Computed values

compound, space group, case, theory, result
alpha-GeTe, R3m, copper on the germanium site, r²SCAN+rVV10, Cu–Te nearest-neighbour bond length for charge -1 2.51 Å; off-center displacement of Cu (charge state -1) 1.05 Å
rhombohedral Sb2Te3, R-3m, Cu on Sb's site, hybrid DFT (HSE06), Cu–Te nearest-neighbour bond length for charge -2 2.54 Å; off-center displacement of Cu (charge state -2) 1.13 Å
α-MoTe₂, -, copper in an interstitial position, hybrid DFT (HSE06), Cu–Te nearest-neighbour bond length for charge 0 2.48 Å
rhombohedral Bi₂Te₃, R-3m, copper on the bismuth site, hybrid DFT (HSE06), Cu–Te nearest-neighbour bond length for charge -2 2.54 Å; off-center displacement of Cu (charge state -2) 1.26 Å